DFT-PBEsol predicts that InAs (indium monoarsenide) [F-43m, #216] (biaxial tension, εxx = εyy, σzz = 0, z ⊥ (100)) has a mean in-plane true stress (at 12% biaxial strain) of 5.91 GPa, a mean in-plane true stress (at 14% biaxial strain) of 6.42 GPa, a mean in-plane true stress (at 15.5% biaxial strain) of 6.58 GPa, a mean in-plane true stress (at 16% biaxial strain) of 6.56 GPa, a mean in-plane true stress (at 17% biaxial strain) of 6.40 GPa and a mean in-plane true stress (at 18% biaxial strain) of 6.25 GPa.
RPBE gives GaSb (gallium(III) antimonide) [F-43m, #216] (biaxial tension, εxx = εyy, σzz = 0, z ⊥ (111)) a mean in-plane true stress (at 24% biaxial strain) of 6.80 GPa.
DFT-PBEsol gives SiC [F-43m] (in biaxial tension in (100), equal strains in the plane, free along its normal) a mean in-plane true stress (at 0.8% biaxial strain) of 3.36 GPa, a mean in-plane true stress (at 2% biaxial strain) of 8.05 GPa, a mean in-plane true stress (at 4% biaxial strain) of 15.0 GPa, a mean in-plane true stress (at 6% biaxial strain) of 21.2 GPa, a mean in-plane true stress (at 8% biaxial strain) of 26.6 GPa and a mean in-plane true stress (at 10% biaxial strain) of 31.4 GPa.